Simulation summary

rhombohedral CsO3Cl in No. 160, (11-20) facet, t_film = 6.3 Å by DFT-LDA (remark: doubtful: it includes the strain energy of another functional's geometry) => surface energy per unit area 0.2 J/m^2
rhombohedral MgCd4S3Se2 in No. 160, (11-20) facet, t_film = 8.3 Å by r2SCAN meta-GGA => surface energy per unit area 0.4 J/m^2
rhombohedral La2O3 (lanthana) in No. 167, (0001) facet, t_film = 7.7 Å by DFT (PBEsol) => surface energy per unit area 1.0 J/m^2
tetragonal IrRhCo2 in No. 119, (100) facet, t_film = 3.6 Å by HSEsol (remark: doubtful: it includes the strain energy of another functional's geometry) => surface energy per unit area 2.2 J/m^2
hexagonal MgS (magnesium sulphide) in No. 186, (10-10) facet, t_film = 3.5 Å by PET-OMat-S (machine-learned potential) => surface energy per unit area 0.7 J/m^2
tetragonal MgCd4S3Te2 in No. 119, (100) facet, t_film = 4.3 Å by TM (remark: doubtful: it includes the strain energy of another functional's geometry) => surface energy per unit area 0.4 J/m^2
monoclinic InAl3As3Sb in No. 8, (010) facet, t_film = 4.2 Å by DFT-LDA (remark: doubtful: it includes the strain energy of another functional's geometry) => surface energy per unit area 0.6 J/m^2
hexagonal MoPt5 in No. 189, (10-10) facet, t_film = 16.6 Å by DFT (PBEsol) => surface energy per unit area 2.3 J/m^2
ZrCoNiSn in F-43m, (110) surface, 11.0 Å film by TM (remark: doubtful: it includes the strain energy of another functional's geometry) => surface energy per unit area 1.8 J/m^2
rhombohedral Cs4ZnAs2 in No. 166, (11-20) facet, t_film = 9.2 Å by HSE06 hybrid DFT => surface energy per unit area 0.2 J/m^2
monoclinic Ir8Rh2Co in No. 12, (001) facet, t_film = 5.8 Å by MACE-MPA-0 (machine-learned potential) => surface energy per unit area 2.9 J/m^2
tetragonal Nb2WCrC2 in No. 99, (110) facet, t_film = 11.1 Å by r2SCAN meta-GGA => surface energy per unit area 2.3 J/m^2
monoclinic Rb4Hg2O in No. 12, (010) facet, t_film = 6.3 Å by HSE06 hybrid DFT (remark: doubtful: it includes the strain energy of another functional's geometry) => surface energy per unit area 0.2 J/m^2
trirutile-type nickel tantalate, (001) facet, t_film = 4.5 Å by PET-OMat-S (machine-learned potential) => surface energy per unit area 2.6 J/m^2
orthorhombic CaIrIn4 in No. 51, (001) facet, t_film = 22.3 Å by HSE06 hybrid DFT (remark: doubtful: it includes the strain energy of another functional's geometry) => surface energy per unit area 1.0 J/m^2
trigonal Ca2SnTe3 in No. 164, (11-20) facet, t_film = 4.5 Å by DFT (PBEsol) => surface energy per unit area 0.4 J/m^2